Ca2PdZn4Si3 (space group P-4m2) by DFT-r2SCAN => Ca-site V$_{zz}$ -1.13 ×10²¹ V/m², Ca quadrupolar asymmetry parameter η$_{Q}$ 0.74, Ca quadrupolar coupling magnitude 1.12 MHz, highest NQR transition frequency for Ca 0.225 MHz
zirconium aluminum silicide ZrAl$_{2}$Si (space group I4/mmm) by DFT-r2SCAN => Al quadrupolar coupling magnitude 0.968 MHz, highest NQR transition frequency for Al 0.291 MHz, Si-site V$_{zz}$ 6.53 ×10²¹ V/m², Si quadrupolar asymmetry parameter η$_{Q}$ 0.00
GeLa$_{8}$Se$_{7}$ (space group Fm$\bar{3}$m) by r2SCAN+rVV10 => atomic volume 28.5 Å³/atom
BeBrF (space group P21/c) by DFT-HSE06 => calculated energy gap 6.86 eV